amorphous Ta3N5, reaction Ta-N + HCl → Ta-Cl + H-N of one molecule with one Ta-N bond, at one 2.12 Å bond picked as typical, with the attacked Ta bonded to 6 N, and the leaving N to 4 Ta at angles of 88°, 99° and 171° to the bond by r2SCAN+rVV10 (remark: this method missed its lab check on reaction energies; a learned potential made the glass; other bonds change too; the search is unsure in glasses with a metal; the molecule splits at another bond first; the attacked bond doesn't fully break) -> free energy change of the reaction at 25 °C with every gaseous species at 1 bar 2.08 eV, free energy change of the reaction at 400 °C with every gaseous species at 1 bar 2.72 eV, free energy change of the reaction at 900 °C with every gaseous species at 1 bar 3.54 eV
amorphous WO3, reaction W-O + NH3 → W-NH2 + H-O of one molecule with one W-O bond, at one 1.93 Å bond picked as typical, with the attacked W bonded to 6 O, and the leaving O to 2 W at an angle of 109° to the bond by r2SCAN+rVV10 (remark: this method missed its lab check on reaction energies; a learned potential made the glass; its cells are open ones, with large voids; the search is unsure in glasses with a metal; the attacked bond doesn't fully break) -> free energy change of the reaction at 25 °C with every gaseous species at 1 bar 0.56 eV, free energy change of the reaction at 400 °C with every gaseous species at 1 bar 1.17 eV, free energy change of the reaction at 900 °C with every gaseous species at 1 bar 1.94 eV
InGaZnO4 in non-crystalline form, reaction Zn-O + H2S → Zn-SH + H-O of one molecule with one Zn-O bond, local environment of one typical 2.01 Å bond: 4 O around the attacked Zn, 2 Zn and 2 In around the departing O, with angles of 107°, 118° and 127° to the bond at the latter by r2SCAN+rVV10 (remark: this method missed its lab check on reaction energies; a learned potential made the glass; other bonds change too; the search is unsure in glasses with a metal; the molecule falls apart with no barrier) -> free energy change of the reaction at 25 °C with every gaseous species at 1 bar 2.54 eV, free energy change of the reaction at 400 °C with every gaseous species at 1 bar 3.21 eV, free energy change of the reaction at 900 °C with every gaseous species at 1 bar 4.04 eV
amorphous LaAlO3, reaction Al-O + H2S → Al-SH + H-O of one molecule with one Al-O bond, at one 1.76 Å bond picked as typical, with the attacked Al bonded to 4 O, and the leaving O to 2 Al and 1 La at angles of 120° and 134° to the bond by r2SCAN+rVV10 (remark: this method missed its lab check on reaction energies; a learned potential made the glass; other bonds change too; the search is unsure in glasses with a metal; the molecule falls apart with no barrier; the attacked bond doesn't fully break) -> free energy change of the reaction at 25 °C with every gaseous species at 1 bar 2.75 eV, free energy change of the reaction at 400 °C with every gaseous species at 1 bar 3.43 eV, free energy change of the reaction at 900 °C with every gaseous species at 1 bar 4.30 eV